- bare W(110) surface, S atom (in FS; bonded to F, and to 3 W of the surface) of reacted SF6 (split into FS (on W) and 5 × F (on W)), 0.88 nm⁻² coverage: r2SCAN+rVV10 (remark: other products may be lower) S–F bond length 1.72 angstrom, min. S-W bond length (to surface) 2.40 angstrom, longest adsorbate–surface S–W bond 2.41 angstrom, vertical distance above the highest heavy atom of the adsorbate-free surface 1.7 angstrom